RhTaO4 [P2/c] / r²SCAN / net magnetic moment μ: 0.0 μB per atom
HgInS6ScSn [P2/c, #13] / r2SCAN+rVV10 / net magnetic moment μ: 0.0 μB per atom
Ca2BeZn3P4 [P-3m1] / r²SCAN / net magnetic moment μ: 0.0 μB per atom
Sc3Pd2Pt6Sn4 [R-3m] / r²SCAN / net magnetic moment μ: 0.0 μB per atom
PtCu [P4/mmm] / r²SCAN / net magnetic moment μ: 0.0 μB per atom
NaNi7Bi [P4/nmm] / r2SCAN+rVV10 (remark: the magnetic order is undecided) / net magnetic moment μ: 0.5 μB per atom
Ba2H2O4 [P2_1/c, #14] / r²SCAN / net magnetic moment μ: 0.0 μB per atom
Mn2Co8Ir10B [R-3m] / r²SCAN / net magnetic moment μ: 0.0 μB per atom
Al24Ge5O48Tc [P2/m, #10] / r²SCAN (remark: the magnetic order is undecided) / net magnetic moment μ: 0.0 μB per atom
Sc4NiSi8 [Pmm2] / r²SCAN / net magnetic moment μ: 0.0 μB per atom
Bi2Rh [P31m, #157] / r²SCAN / net magnetic moment μ: 0.0 μB per atom
K2O7Sn3 [P-1, #2] / r2SCAN+rVV10 / net magnetic moment μ: 0.0 μB per atom
GeO6Sr2V [I4/mmm, #139] / r2SCANh / net magnetic moment μ: 0.0 μB per atom
Na2NiO4Zn [P2/c, #13] / r2SCANh / net magnetic moment μ: 0.0 μB per atom
Cs2RuRh3Sb4 [C222] / PBEsol / net magnetic moment μ: 0.0 μB per atom
Al4Ir5Si2 [P-3m1, #164] / r²SCAN / net magnetic moment μ: 0.0 μB per atom
Ag3Ge2LiO6 [P6_3/mcm, #193] / r²SCAN / net magnetic moment μ: 0.0 μB per atom
Ba2In5As5 [Pnma] / r2SCAN+rVV10 / net magnetic moment μ: 0.0 μB per atom
CuHTe [P2_13, #198] / r2SCAN+rVV10 / net magnetic moment μ: 0.0 μB per atom
Bi2Ge2S5 [P-3m1, #164] / r2SCAN+D4 / net magnetic moment μ: 0.0 μB per atom
Al7Ru8SiTa2 [Amm2, #38] / r²SCAN / net magnetic moment μ: 0.0 μB per atom
Cu4Li3Te4 [P4mm, #99] / r²SCAN / net magnetic moment μ: 0.0 μB per atom
Co2Fe2P10Si2Th [C2/m, #12] / r2SCAN+rVV10 / net magnetic moment μ: 0.0 μB per atom
SbScTi [I4/mmm, #139] / r2SCAN+rVV10 / net magnetic moment μ: 0.0 μB per atom